| compound | symmetry | system | theory | remark | calculated band gap E_g [eV] | experimental value |
|---|---|---|---|---|---|---|
| GeNb2O6 | C2/c | - | evGW0 | - | 3.63 | - |
| TiPt3C32S16F48 | P-1 | - | HSE06 hybrid DFT | - | 0.97 | - |
| TaGaSrO5 | C2/c | - | HSE06 hybrid DFT | - | 5.25 | - |
| HgAg2SiSe3S | Cm | - | HSE06 hybrid DFT | - | 1.10 | - |
| NiIr2O6 | P321 | - | r2SCAN meta-GGA | - | 0.00 | - |
| ReSc3Si3 | Pnma | - | r2SCAN meta-GGA | - | 0.00 | - |
| Ni5LiSi3 | P63/mcm | - | r2SCAN meta-GGA | - | 0.00 | - |
| Ca3N2 | Ia-3 | - | r2SCAN meta-GGA | - | 1.55 | band gap = 1.55 eV (α, anti-bixbyite) |
| Cs16Ag7Nd8CuBr48 | Fm-3m | - | HSEsol | 4f levels left out | 4.02 | - |
| AgInTe2 | I-42d | no spin | HSE06 hybrid DFT | - | 0.99 | AgInTe2 (chalcopyrite, I-42d): band gap = 0.96 eV |
| BiCuTe2 | Pnma | - | HSE06 with spin-orbit coupling | - | 0.42 | - |
| Ba3OSe2 | C2/c | - | r2SCAN+rVV10 | - | 2.98 | - |